Simulation summary

With HSE06, we obtain for elpasolite-type Cs<sub>2</sub>AgInF<sub>6</sub> an optical dielectric constant of 2.35, a min. optical phonon freq. (Γ point) of 57 cm⁻¹ and a highest Γ-point phonon frequency including LO–TO splitting of 491 cm⁻¹.